First-principles data

MnP-type VAs in No. 62, ISPIN = 1 by r²SCAN+rVV10 → formation energy from the elements -0.60 eV/atom
Ca3Ga2O6 in I4/mmm by DD-RSH-CAM → computed band gap energy Eg from DD-RSH-CAM 4.78 eV